[RPBE] θ-copper dialuminide in No. 140, Si substitutional on Al (remark: not checked against measurements): relaxation volume ΔV_rel = -2.3 Å³, dE_f/dε for biaxial strain in the (001) plane, tension positive = 43 meV/%, ∂E_form/∂ε for [100] uniaxial loading with free lateral relaxation, tensile strain positive = 14 meV/%
[rev-vdW-DF2] bare anatase TiO2(101) slab, ordered monolayer of the carboxylic acid C13H10O2 (R-COOH → RCOO* + H*, R = biphenyl-4-yl, H* on a surface anion), 3.45 molecules/nm², 2 per cell (remark: this kind of calculation missed its lab check; such changes were mostly too negative; protons moved, so the layer isn't quite the equation's product): ΔΦ (vacuum level shift, no band bending) = -1.81 eV